scandium iron aluminum silicide (Sc2FeAl4Si2) (space group I4/mmm)
functional: r²SCAN
maximum spin-wave velocity: 160 km s⁻¹

strontium calcium silver phosphide (SrCaAg2P2) (space group P-3m1)
functional: GW (G0W0 from r²SCAN)
calculated minimum direct band gap: 0.97 eV
calculated band gap in the presence of spin-orbit coupling: 0.95 eV
calculated minimum direct band gap with spin-orbit coupling: 0.95 eV